Simulation summary

Compound; Space group; Functional; Remark; top zone-centre optical mode [cm-1]
CuAuSn8; C222; MACE-MPA-0 (machine-learned potential); without LO-TO splitting; 130